With DFT (r2SCAN), we obtain for HfTiO4 in I41md a frequency of the strongest IR mode of 209 1/cm, an integrated intensity of the strongest infrared absorption band of 3284 km/mol, an IR intensity summed over all modes of 10885 km/mol and a frequency of the highest polar LO mode of 759 1/cm.